clean Si(001)-2×1, band of the Si-H stretch of SiH bonded to two Cl and Ge (one mode per cell) at the reacting site after the step SiH2Cl2(g) → SiHCl2* + H* (at the two atoms of one dimer (bare Si and bare Ge)), 2.4 nm² cell | r2SCAN+rVV10 (remark: the product may have lower forms) | harmonic wavenumber: 2213 cm-1 | anharmonic wavenumber (Morse estimate): 2132 cm-1 | harmonic wavenumber with D in place of H: 1592 cm-1